First-principles data

Formula; Symmetry; Case; Method; Remark; Result
BaThPd2P2; P-3m1; -; DFT (r2SCAN); -; computed band gap 0.0 eV
Ca2Au6Ge3; No. 189; neutral Ca vacancy, calcium-rich environment; DFT (r2SCAN); -; defect formation energy 3.2 eV
Hg2Cd2ZnSe5; C2; -; DFT (r2SCAN); -; volume 28 Å³/atom
RhZn8GaSi6Sb16; I-4; no spin; HSEsol; -; energy of formation 0.0 eV/atom
CuGa5Se8; No. 5; (111) surface plane; DFT (r2SCAN); may be polar; surface energy 0.5 J/m2
Mg32WPt16Sn15; Fmm2; -; DFT (r2SCAN); -; net moment 0.1 μB/atom
Fe6GaAl; No. 65; -; DFT (r2SCAN); -; net moment 1.8 μB/atom
scandium arsenate; No. 13; -; hybrid DFT (HSE06); -; computed band gap 4.7 eV
ReRu6Ga5; No. 65; (010) surface plane; the study of adsorption in BEEF-vdW (on RPBE's structures); -; "spread of the adsorption energy of H over BEEF-vdW's ensemble 0.11 eV; spread of the adsorption energy of S over BEEF-vdW's ensemble 0.17 eV; spread of the adsorption energy of H less that of S over BEEF-vdW's ensemble 0.18 eV"
LaPd2Ga3; P6/mmm; -; DFT (r2SCAN); -; net moment 0.0 μB/atom
LiMg6InO8; P4/mmm; -; DFT (r2SCAN); -; net moment 0.0 μB/atom
HfNbGaC; No. 164; -; DFT (r2SCAN); -; energy of formation -0.7 eV/atom
Sc2AsTe; No. 166; (10-14) surface plane; r2SCAN+rVV10; -; work function 3.5 eV
Zr36F; P-3m1; no spin; DFT (r2SCAN); -; volume 23 Å³/atom
Cu2GeTeS2; No. 44; -; the study of doping limits (r2SCAN, against HSE06's band edges); -; "n-type doping limit below the conduction-band bottom 0.26 eV; p-type doping limit above the valence-band top -0.49 eV; higher doping limit 0.26 eV"
Cu2MgSiSeS3; Pmn21; (010) surface; RPBE; -; adsorption energy of C by RPBE 4.42 eV